Within MS-B86bl, RbKZnTe (No. 216) is found to have an average volume per atom of 40.9 Å³ per atom.
Within r2SCAN, SbIn3S4Te2 (No. 8) (-0.8% uniaxial strain along [001]) is found to have an average volume per atom of 32.7 Å³ per atom.